Simulation summary

When a neutral Lu vacancy in Li3LuBr6 in C2 (50-atom cell) is calculated with r2SCAN, the total magnetic moment per cell is 1 μB and the largest on-site spin moment is 0.205 μB.
When a (101̄1) slab of Au₃SnBi₃ (thickness ≈ 14 Å, indices referred to the ordered cell, As substituted for the outermost Bi) is calculated with HSE06, the computed band-gap energy is 0.00 eV.
We ran r2SCAN on an ordered Mg₀.₅Hg₀.₂₅Zn₀.₂₅Se(100) slab in No. 121 (8.9 Å thick layer) and found that its computed band-gap energy is 1.35 eV.
When Zr-site Y in Be₁₇Zr₂ in No. 166 (site fraction 1/4) is calculated with optB88-vdW, the density of states within about 0.4 eV of the Fermi energy is 0.168 states/eV per atom.